Computed values

compound; case; functional; remark; result
the gas-phase ion-pair formation e⁻ + CrOF → CrF⁺ + O⁻ + e⁻; -; r2SCAN-D4//ωB97X-D3(BJ); not checked against measurements; thermochemical threshold energy at 0 K 12.24 eV
isolated Mo adatom at the A-type step (square microfacet) of Ir(111); -; transition-state theory on PBEsol with r2SCAN+rVV10's prefactor; the same calculation in r2SCAN+rVV10 missed its lab check on barriers; "rate per path of hopping on the terrace (25 °C) 240 s⁻¹; rate per path of hopping on the terrace (100 °C) 27000 s⁻¹; rate per path of hopping on the terrace (250 °C) 5.8e+06 s⁻¹; rate per path of hopping on the terrace (400 °C) 1.1e+08 s⁻¹"
Ge(110):H (1 H per top Ge); etch step (*Ge)(*GeH)2GeH + H2O(g) → (*Ge)(*GeH)2Ge(OH) + H2(g) (H2O replacing H), 1.36 nm² surface cell; transition-state theory on HSE06-D3(BJ)//r2SCAN+rVV10; r2SCAN+rVV10 missed its lab check on barriers; "log10 of the rate of crossing the barrier in s⁻¹ (from the gas at 1 Torr, per free site, 25 °C) -25.6; log10 of the rate of crossing the barrier in s⁻¹ (from the gas at 1 Torr, per free site, 250 °C) -13.5; log10 of the rate of crossing the barrier in s⁻¹ (from the gas at 1 Torr, per free site, 600 °C) -6.9; log10 of the rate constant of crossing the barrier in s⁻¹ (from the adsorbed state, 25 °C) -19.2"
vacancy-compensated Tm-doped Pca2₁ ZrO2, Tm on 18.8% of cation sites and vacancies on 4.69% of O sites; zero stress, one Zr26Tm6O61 special quasirandom structure (SQS); DFT (PBEsol); "not checked against measurements; the polar phase is strongly distorted"; mean optical permittivity 5.24